formula  symmetry  system  theory  fault-induced potential step ΔV (electron potential energy), crossing towards the cation face [eV]
indium nitride (InN)  P63mc, No. 186  I2-type BSF on (0001), in-plane biaxial strain of +2% (positive = tensile)  PBEsol on r2SCAN geometries  -0.233
zinc telluride (ZnTe)  F-43m, No. 216  intrinsic-type stacking fault on the (111) plane, in-plane biaxial strain of −2% (negative = compressive)  LDA on r2SCAN geometries  -0.035
silicon carbide (SiC)  P63mc, No. 186  stacking fault with Zhdanov notation (3,2) on (0001), 4H polytype, Zhdanov symbol read in the direction of the Si-terminated face  PBEsol on r2SCAN geometries  -0.062
indium arsenide (InAs)  P63mc, No. 186  (0001) I3 (T2) stacking fault  HSE06 on r2SCAN geometries  -0.028
zinc sulfide (ZnS)  F-43m, No. 216  (111) coherent twin boundary, twin of rotation type, equibiaxial in-plane tensile strain of 2%  HSE06 on r2SCAN geometries  0.028
cadmium telluride (CdTe)  F-43m, No. 216  hexagonal stacking inclusion, four layers thick, on (111), both boundaries taken together  LDA on r2SCAN geometries  0.005
indium phosphide (InP)  F-43m, No. 216  3-layer microtwin on (111), both boundaries taken together  PBEsol on r2SCAN geometries  0.023
beryllium oxide (BeO)  P63mc, No. 186  cubic stacking inclusion, four layers thick, on (0001), both boundaries taken together  LDA on r2SCAN geometries  -0.537
gallium antimonide (GaSb)  F-43m, No. 216  3-layer microtwin on (111), both boundaries taken together  PBEsol on r2SCAN geometries  -0.017
aluminum antimonide (AlSb)  F-43m, No. 216  intrinsic-type stacking fault on the (111) plane, 3% tensile strain normal to the plane, including the work done against the constant normal stress  PBEsol on r2SCAN geometries  0.005
aluminum nitride (AlN)  P63mc, No. 186  I1-type BSF on (0001), normal strain of −3% across the plane (negative = compressive), σ_⊥ held at the resulting value and its work included  HSE06 on r2SCAN geometries  -0.407